Calculated properties

PET-MAD-S 1.6 (machine-learned potential) predicts that substitutional tin on the titanium site (next to 2 C and 4 N) in CNTi2 (space group P4/mmm) (1 in 16) has a substitutional energy of 5.86 eV.
BLYP gives substitutional oxygen on the sulfur site (site 4 of 4) in aktashite (As4Cu6Hg3S12) (1 in 12) (remark: doubtful: it includes the strain energy of another functional's geometry) a substitutional energy of -0.75 eV.